Calculated properties

Crystal, Symmetry, Theory, Result
Co2(TeO3)Cl2, P21/m, r2SCAN+U+rVV10, V/N 16 Å³ per atom
Cu3Mn2O4F2, C2/m, r²SCAN, mass per unit volume 5.33 g/cc; energy relative to competing phases 150 meV/atom; E_coh per atom 4.31 eV atom⁻¹
MgIn2Po4, I-4, the RPA on the volume (on PBEsol's orbitals), V_RPA 36.93 Å³ per atom
CaFe2F6, P-31m, r²SCAN, net magnetic moment μ 0.0 Bohr magnetons per atom